cubic zinc telluride (No. 216), interstitial N atom, at the chemical-potential limit giving the lowest formation energy, Δμ(N) = -1.03 eV (elemental reference) by r²SCAN+rVV10 with HSE06 band edges (remark: a lower state may be missing; not checked against measurements) -> formation energy in the +1 charge state with the Fermi level at the valence band maximum 4.08 eV, formation energy in the 0 charge state with the Fermi level at the valence band maximum 4.43 eV, formation energy in the -1 charge state with the Fermi level at the valence band maximum 5.46 eV, formation energy in the -2 charge state with the Fermi level at the valence band maximum 7.76 eV, formation energy in the -3 charge state with the Fermi level at the valence band maximum 9.58 eV, formation energy ΔE_f with the Fermi level at the center of the bandgap 4.29 eV
rhombohedral indium gallium zinc oxide (No. 160), Bi substituting for Zn, under the most favourable growth conditions for the dopant, Δμ_Bi = 0 eV and Δμ_Zn = -1.15 eV relative to the elemental phases by r²SCAN with HSE06 band edges (remark: not checked against measurements) -> formation energy in the +2 charge state with the Fermi level at the valence band maximum -2.54 eV, formation energy in the +1 charge state with the Fermi level at the valence band maximum -1.44 eV, formation energy ΔE_f with the Fermi level at the center of the bandgap 0.07 eV
wurtzite zinc(II) oxide (No. 186), Pd substituting for Zn, under the most favourable growth conditions for the dopant, Δμ_Pd = -0.08 eV and Δμ_Zn = -2.18 eV relative to the elemental phases by r²SCAN with HSE06 band edges (remark: a lower state may be missing; not checked against measurements) -> formation energy in the +2 charge state with the Fermi level at the valence band maximum 0.90 eV
FeSi-type ruthenium monosilicide, B substituting for Si, under the most favourable growth conditions for the dopant, Δμ_B = -0.37 eV and Δμ_Si = -0.98 eV relative to the elemental phases by r²SCAN with HSE06 band edges (remark: an unsure finite-size correction; not checked against measurements) -> formation energy in the -1 charge state with the Fermi level at the valence band maximum 1.56 eV, formation energy ΔE_f with the Fermi level at the center of the bandgap 1.19 eV